Calculated properties

When a free-standing (112) film of 8 cation layers cut from tetragonal (P42/nmc) HfO2 (indexed on a 3.6 × 3.6 × 5.2 Å cell, with 1 NH3 taken up on each face per 36 Å² cell) is calculated with r2SCAN+rVV10 (remark: not checked against measurements; it may have no barrier to the lower form; only metastable), the ΔE above the lowest-energy configuration found for the same film is 24 meV per cation.